The reaction O-H* + Hf(MeCp)2Me2 → O-Hf(MeCp)2Me* + CH4 (Hf(MeCp)2Me2 = dimethylbis(methylcyclopentadienyl)hafnium) at a full inhibitor layer of acetylacetone (enol) (bound by Hacac + OH* → C5H7O2* + H2O; 3.3 per nm²), less one molecule per cell, on amorphous HfO2 with 6.7×10¹⁴ OH/cm² (1.19 nm² supercell) was studied in ωB97M-V//r²SCAN+rVV10 (remark: not checked against measurements; a surface atom is drawn up, over an unknown barrier; one patch of a glass that a learned potential made), where its reaction energy to the adsorbed products, relative to the separated reactants equals -1.02 eV and its reaction energy between isolated reactants and isolated products equals -0.88 eV.